First-principles data

orthorhombic Mo₃TiCN (space group Imm2) was studied in SCAN, where its calculated band gap E_g equals 0.0 eV.

Within hybrid DFT (HSE06), K2CdCl2Br2 (space group I4/mmm) is found to have a B_0 of 19 GPa.

Within hybrid DFT (HSE06), tetragonal Fe₂Pb₂OS₂F₂ (space group I4/mmm) (at p = 6 GPa) (remark: doubtful) is found to have a calculated band gap E_g of 1.2 eV.

Within PBE0-1/3, RbNaZn2As2 (space group P4mm) is found to have a calculated band gap E_g of 1.8 eV.

Within DFT-PBEsol, Ta3MnRh4 (space group I4/mmm) is found to have a volume per atom of 15 A^3/atom.

tetragonal Ga₂NiRhSr (space group I4̄m2) was studied in DFT-PBEsol, where its elastic stiffness c33 equals 105.5 GPa, its elastic stiffness c44 equals 46.48 GPa, its direction-averaged Drude plasma frequency equals 4.196 eV, its Drude plasma frequency for light polarized in the basal plane equals 3.700 eV, its ħω_p,c equals 5.045 eV and its mean ρ_0 × λ over crystal directions equals 18.01 10⁻¹⁶ Ω m².

Within hybrid DFT (HSE06), cubic GaCuRhTi (space group F4̄3m) (ε_biax = -1.2% in the (111) plane) (remark: without LO-TO splitting) is found to have a highest phonon wavenumber at q = 0 (without LO–TO splitting) of 252 cm-1.

Within DFT (r2SCAN), rhombohedral In₂Sc₃Y₂N₇ (space group R3m) is found to have a softest optical mode frequency at q = 0 (negative if unstable) of 64.76 cm-1.

tetragonal AlHg₂AgS₄ (space group I4̄2m) was studied in DFT-PBEsol, where its formation energy per atom equals -0.5 eV/atom.

Within DFT-PBEsol, beta-ZrSi (space group Cmcm) is found to have a polycrystalline transverse sound velocity of 4.120 km/s and a θ_D from elastic constants of 526.1 K.

tetragonal AlCu₂ (space group P4/nmm) was studied in AM05, where its near-Fermi-level density of states (DOS, window half-width ≈ 0.2 eV) equals 0.364 states/eV per atom.

Within r²SCAN+D3(BJ), monoclinic YLaK₂O₄ (space group P2/m) (+3.38% [010]/[001] shear strain) is found to have a calculated band gap E_g of 4.0 eV.